r²SCAN predicts that a Ga atom (bonded to 4 O; 3.99 Å from the defect) at an O vacancy holding one H (charge +1; as H on metal; the missing O was bonded to 3 Ga; nearest metals Ga at 1.8 Å, Ga at 2.2 Å, Ga at 2.3 Å, Ga at 2.8 Å and Ga at 3.4 Å) in amorphous In-Ga oxide (In:Ga = 1:5) (remark: not checked against measurements; a learned potential made the glass; without the cell's charged background, about 0.2 eV higher per unit of positive charge; with the core hole its sign may differ) has a Ga 1s XPS binding energy shift (initial-state approximation) referenced to the mean of all Ga sites in the defect-free film of 0.08 eV and an initial-state gallium 1s core-electron binding energy minus that of the same atom without the defect of -0.04 eV.

r²SCAN predicts that a Ga atom (bonded to 4 O; 3.93 Å from the defect) at an O vacancy holding one H (charge -1; as H on metal; the missing O was bonded to 2 In and 2 Zn; nearest metals Zn at 1.7 Å, Zn at 1.9 Å, In at 2.7 Å, In at 2.7 Å and Ga at 3.2 Å) in InGaZnO₄ quenched into the amorphous state at 270 K ps⁻¹ (remark: not checked against measurements; a learned potential made the glass; metals trap two of the electrons, and in HSE06 such forms are almost never as stable as charge +1; includes a lasting rearrangement of the glass; without the cell's charged background, about 0.2 eV higher per unit of positive charge; with the core hole its sign may differ) has a Ga 1s XPS binding energy shift (initial-state approximation) referenced to the mean of all Ga sites in the defect-free film of 0.41 eV and an initial-state gallium 1s core-electron binding energy minus that of the same atom without the defect of 0.34 eV.

r²SCAN gives a Ga atom (neighbours O at 1.79, 1.80, 1.87 and 1.91 Å; nearest metal Zn at 2.93 Å; 2.42 Å from the defect) at interstitial H (charge +1; as a hydroxyl; nearest metals Ga at 2.4 Å, Ga at 2.5 Å, Ga at 2.8 Å, Ga at 2.8 Å and In at 3.2 Å) in amorphous oxide with a metal composition of In:Ga:Zn = 2:3:1 (remark: not checked against measurements; a learned potential made the glass; without the cell's charged background, about 0.2 eV higher per unit of positive charge; with the core hole its sign may differ) a Ga 1s XPS binding energy shift (initial-state approximation) referenced to the mean of all Ga sites in the defect-free film of 0.36 eV and an initial-state gallium 1s core-electron binding energy minus that of the same atom without the defect of 0.46 eV.

r²SCAN gives a Ga atom (bonded to 4 O; 3.41 Å from the defect) at an O vacancy holding one H (charge -1; as H on metal; the missing O was bonded to 3 Ga; nearest metals Ga at 1.6 Å, Ga at 1.8 Å, Ga at 2.1 Å, Ga at 3.4 Å and Ga at 3.6 Å) in amorphous oxide with a metal composition of In:Ga:Zn = 1:3:2 (remark: not checked against measurements; a learned potential made the glass; metals trap two of the electrons, and in HSE06 such forms are almost never as stable as charge +1; without the cell's charged background, about 0.2 eV higher per unit of positive charge; with the core hole its sign may differ) a Ga 1s XPS binding energy shift (initial-state approximation) referenced to the mean of all Ga sites in the defect-free film of 0.43 eV and an initial-state gallium 1s core-electron binding energy minus that of the same atom without the defect of -0.01 eV.